Within DFT (LDA), AlInTe$_2$ (No. 8) is found to have a computed band gap of 0.53 eV.
Within DFT-PBEsol, HgV2O6 (Amm2) (remark: doubtful) is found to have a mean electronic relative permittivity of 4.359 and a long-wavelength refractive index (mean over directions) of 2.088.
Within MACE-MPA-0 (machine-learned potential), IrMn7 (Fm-3m) is found to have a lowest optical phonon at the zone centre (negative if imaginary) of -63.42 cm⁻¹.
Al$_3$Co$_2$Ni (No. 123) was studied in DFT (LDA), where its computed band gap equals 0.00 eV.
Within DFT-PBEsol, As$_4$Ba$_2$In$_2$Sr (No. 12) (biaxially strained by +1.6% in the (001) plane) (remark: doubtful: the gap is so narrow that the bands may be crossed or inverted) is found to have a computed smallest direct gap of 0.184 eV.
Within DFT (r2SCAN), Zr2TaNbGe2 (Immm) (+2.4% biaxial strain in the (001) plane) is found to have an energy relative to the unstrained cell of 20.06 meV/atom and a mean in-plane stress, positive in tension of 6.904 GPa.
Within HSEsol, MoO$_2$ (No. 205) is found to have a magnetic moment of 0.67 μB per atom.
Ir$_4$MnMo$_3$ (No. 65) was studied in DFT (r2SCAN) (remark: doubtful), where its magnetic moment equals 0.27 μB per atom.
Within PET-OMat-S (machine-learned potential), Au$_6$CdSb (No. 25) is found to have a bulk modulus of 108 GPa.
LaYAg3Zn (Cm, #8) (-1% biaxial strain in the (100) plane) was studied in DFT-PBEsol, where its density of states within about 0.2 eV of the Fermi level equals 0.648 states/eV per atom, its energy relative to the unstrained cell equals 1.244 meV/atom and its mean in-plane stress, positive in tension equals -0.874 GPa.
La$_4$OPb$_2$ (No. 139) was studied in vdW-DF-cx, where its density of states within about 0.2 eV of the Fermi level equals 1.218 states/eV per atom.
As$_2$Bi$_2$Se$_3$Te$_3$ (No. 160) was studied in r2SCAN+rVV10, where its computed band gap equals 0.41 eV.
Within DFT-PBEsol, potarite (HgPd) (sheared by +1.5% between the [100] and [001] axes) (remark: without LO-TO splitting) is found to have a highest zone-center phonon of 168 cm⁻¹.
Within HSE12s, HfIn$_2$Pt$_{12}$Zr (No. 139) (biaxially strained by +1.5% in the (110) plane) is found to have a density of states within about 0.4 eV of the Fermi level of 0.392 states/eV per atom, an energy relative to the unstrained cell of 5.163 meV/atom and a mean in-plane stress, positive in tension of 3.172 GPa.
Within PBEsol+DMFT, Mn$_6$SnZn (No. 6) (P = 4 GPa) is found to have a largest lasting moment of a d shell in the paramagnet of 1.957 μB and a largest instantaneous moment of a d shell of 2.667 μB.
Within DFT (r2SCAN), Ca$_2$O$_6$RhZn (No. 12) (P = 2.5 GPa) is found to have an onset of strong absorption (10 per μm) of 0.759 eV, a reflectance at 589 nm of 21.01 %, a refractive index at 589 nm of 1.702, an extinction coefficient at 589 nm of 1.148, a refractive index at 193 nm of 1.361 and an extinction coefficient at 193 nm of 0.751.
Within r2SCAN+SOC, LiLu2NbO6 (P21/c) (+0.8% biaxial strain in the (010) plane) is found to have an energy relative to the unstrained cell of 0.780 meV/atom and a mean in-plane stress, positive in tension of 1.332 GPa.
Within r2SCAN+D3(BJ), anti-rutile NTi$_2$ (+2.4% biaxial strain in (100), no Poisson relaxation) is found to have a density of states within about 0.2 eV of the Fermi level of 0.475 states/eV per atom, an energy relative to the unstrained cell of 21.39 meV/atom and a mean in-plane stress, positive in tension of 11.26 GPa.
Within PET-OMat-S (machine-learned potential), Mo$_4$Ta$_3$ (No. 139) is found to have a volume of 16.7 Å³ per atom.
palmierite-type Ba$_3$Nb$_2$O$_8$ was studied in DFT (r2SCAN), where its hole mass (harmonic mean over directions) equals 1.708 m_e.
Rh5Pt4 (I4/mmm) was studied in PBEsol+DMFT, where its largest lasting moment of a d shell in the paramagnet equals 0.204 μB, its largest instantaneous moment of a d shell equals 1.315 μB and its mass enhancement of the quasiparticles equals 1.182.
Within DFT (LDA), Cd$_2$HgMgTe$_4$ (No. 8) is found to have a hole mass (harmonic mean over directions) of 0.146 m_e.
Within DFT-PBEsol, F$_6$SrV (No. 166) is found to have a formation energy of -3.23 eV per atom.
Co$_4$NiRh (No. 156) was studied in PBEsol+DMFT, where its largest lasting moment of a d shell in the paramagnet equals 0.847 μB, its largest instantaneous moment of a d shell equals 1.642 μB and its mass enhancement of the quasiparticles equals 2.145.